First-principles data

Sr5ZnO6 (C2/m) by MACE-MPA-0 (machine-learned potential) (remark: without LO-TO splitting) -> highest optical phonon frequency at Γ 430 cm-1
orthorhombic InGaAlN₃ (Pmm2) by DFT-PBEsol -> volume per atom 12.3 Å³/atom
CaCuO2 (P4/mmm), -0.8% biaxial strain in the (110) plane by MS-PBEl -> volume per atom 12.0 Å³/atom
orthorhombic ordered Si₀.₅Ge₀.₁₂₅Sn₀.₃₇₅ (Pmm2) by DFT (LDA) -> electronic DOS in a window of about ±0.2 eV centered on the Fermi energy 0.040 states/eV per atom
Sr2Au2BiSb (P-4m2) by DFT (r2SCAN) -> volume per atom 29.5 Å³/atom
YZn2Ga (Amm2) by DFT (r2SCAN) -> intrinsic resistivity at 300 K 28.8 micro-ohm cm
L12 Pt₃In (Pm-3m) by DFT (r2SCAN) -> intrinsic resistivity at 300 K 21.6 micro-ohm cm
orthorhombic YAgS₂ (P2₁2₁2₁) by hybrid DFT (HSE06) -> formation energy from the elements -1.55 eV/atom